Calculated properties

Formula; Symmetry; Case; Theory; Remark; ⁹¹Zr quadrupole coupling constant CQ [MHz]
monoclinic ZrO2; P21/c; interstitial Zr, charge +1, spin 1/2, about C1 symmetry, nucleus: Zr with 7 O at 2.06 to 2.33 Å and 1 Zr at 2.57 Å, 2.57 Å from the atom with the most spin; PBEsol on HSE06 geometries; not checked against measurements; 44.0